First-principles data

DFT-r2SCAN gives a (001)-oriented surface of Ba$_3$Bi$_2$O$_7$ (I4/mmm) (outermost layer O, subsurface Ba) a Δz of surface O (positive away from the slab center) of -0.04 Å.
r²SCAN+U gives a (001)-oriented surface of FeSnF$_4$ (P$\bar{1}$) (outermost layer Sn, subsurface 2 F) a Δz of surface Sn (positive away from the slab center) of -0.35 Å.
r²SCAN+rVV10 gives a (001)-oriented surface of YAsTe (Pnma) (outermost layer Y, subsurface Te) a Δz of surface Y (positive away from the slab center) of -0.39 Å.
DFT-r2SCAN gives a (001)-oriented surface of ErZnAsO (P4/nmm) (outermost layer a half-occupied layer of Zn, subsurface As) a Δz of surface Zn (positive away from the slab center) of -0.81 Å.
DFT-r2SCAN predicts that a (31$\bar{2}$)-oriented surface of SRO (SrRuO$_3$) (C2/m) (outermost layer SrRuO$_3$, subsurface SrRuO$_3$) has a Δz of surface Sr (positive away from the slab center) of 0.10 Å and a Δz of surface Ru (positive away from the slab center) of -0.20 Å.
DFT-r2SCAN predicts that a (010)-oriented surface of Y$_2$Ti$_3$Si$_4$ (P2$_1$/c) (outermost layer a half-occupied layer of Ti, subsurface Si) has a Δz of surface Ti (positive away from the slab center) of -0.26 Å.
r²SCAN+rVV10 predicts that the (001) surface of C8H16FeN4Na2O4S2 (P21/c) (ending in 2 H (out of CH2) over C (out of CH2), H, H, HN, H, H, CO, C, S, HO, N, C, Na2Fe, C, N, HO, S, C, CO, H, H, HN, H, H, CH2, CH2 and H) has a Δz of surface H (positive away from the slab center) of -0.07 Å.
r²SCAN+rVV10 gives the (101) surface of K2NaAlP2 (Ibam) (ending in P over K2NaAl) a Δz of surface P (positive away from the slab center) of -0.11 Å.